Calculated properties

Calculations on the reaction O-Sn(tBu)(NMe2)2* + H2O → O-Sn(tBu)(NMe2)(OH)* + HNMe2 (co-reactant's ligand exchange; following O-H* + Sn(tBu)(NMe2)3 → O-Sn(tBu)(NMe2)2* + HNMe2; the grafted Sn is bonded to one O of the surface) on α-cristobalite SiO₂(101) surface with 4.9 single silanol groups/nm² (A_cell = 1.63 nm²) with HSE06-D3(BJ)//r²SCAN+rVV10 with a ωB97M-V cluster correction (remark: not checked against measurements) yield an adsorption energy before reaction (negative if bound) of -0.67 eV, a reaction energy (from the separated reactants to the separated products) of -0.07 eV, a reaction energy (from the separated reactants to the adsorbed products, before desorption) of -0.64 eV and a desorption energy of the gaseous product of 0.57 eV.